Q: What does rev-vdW-DF2 give for an ordered monolayer of the thiol C2H6S (R-SH → RS* + ½ H2, R = ethyl) on bare Cu(111) (3.64 molecules per nm², 1 per cell) (remark: this kind of calculation missed its lab check; without the metal adatoms that real thiolates bind)?
A: The monolayer thickness (top atom of the uncoated surface to top atom of the molecules, excluding H) is 3.5 Å.

Task: estimate the rev-vdW-DF2 result for an ordered monolayer of the thiol C6H6S (R-SH → RS* + H*, R = phenyl, H* on a surface anion) on clean ($\bar{1}$11) surface of monoclinic HfO$_{2}$ (packing density 2.29 molecules/nm², 1 per supercell) (remark: this kind of calculation missed its lab check).
Answer: monolayer thickness (top atom of the uncoated surface to top atom of the molecules, excluding H) 3.4 Å

Task: estimate the rev-vdW-DF2 result for an ordered monolayer of the carboxylic acid C7H6O2 (R-COOH → RCOO* + H*, R = phenyl, H* on a surface anion) on bare α-Al$_{2}$O$_{3}$(0001) slab (packing density 5.11 molecules/nm², 2 per supercell) (remark: this kind of calculation missed its lab check).
Answer: monolayer thickness (top atom of the uncoated surface to top atom of the molecules, excluding H) 7.1 Å

Q: What does rev-vdW-DF2 give for an ordered monolayer of the alkyne C8H6 (R-C≡CH → RCC* + ½ H2, R = phenyl) on bare W(110) surface (packing density 4.04 molecules/nm², 2 per supercell) (remark: this kind of calculation missed its lab check)?
A: The monolayer thickness (top atom of the uncoated surface to top atom of the molecules, excluding H) is 5.7 Å.